Calculated properties

MS2 gives ZnAl4As4S (R3m) (-1.2% biaxial strain in the (0001) plane) an electron effective mass of 0.34 m_0.

HSE06+D3 predicts that SeO2 (Pmc2_1) ((010) in-plane biaxial strain of +1%) has an a-axis length of 5.121 Å, a lattice parameter b of 4.477 Å, a density of 4.079 g/cc, an avg. NN distance r_NN of 1.676 Å, a shortest O nearest-neighbour distance of 1.616 Å and a longest O bond length in the first coordination shell of 1.794 Å. Experiment gives unstrained SeO2 (selenolite, tetragonal, P42/mbc) a density of 4.161 g/cm³ (299 K, X-ray diffraction).

DFT-r2SCAN gives Ca5Bi2O2 (P4/mmm) (+3.6% biaxial strain in the (001) plane) a median of the energy distribution of optical transitions of 4.022 eV, a ΔE vs. the undeformed cell of 23.12 meV per atom and a mean biaxial stress (tension positive) of 4.120 GPa.

MS-PBEl gives Mg2Cu3Si (R-3m) a DOS within ~0.2 eV of E_F of 0.251 states/eV per atom.

DFT-HSE06 gives SrSbO3 (C2/m) (lattice fixed to that of SrBiO3) a calculated smallest valence-to-conduction band gap at the same k-point of 2.662 eV and a median of the energy distribution of optical transitions of 6.604 eV.

DFT-PBEsol gives A15 V3Sn (Pm-3n) a DOS within ~0.2 eV of E_F of 1.627 states/eV per atom.

DFT-PBEsol predicts that MoPt3 (Pm-3m) ((001) in-plane biaxial strain of +0.75%) has a density of 18.63 g/cc, an avg. NN distance r_NN of 2.772 Å, a shortest Pt nearest-neighbour distance of 2.772 Å, a longest Pt bond length in the first coordination shell of 2.794 Å and an ε_zz (z normal to the (001) plane) of -0.871 %.

r²SCAN+D3(BJ) predicts that ordered Sn0.25Ge0.75P (R-3m) has a volume per atom of 22.9 Å³ per atom.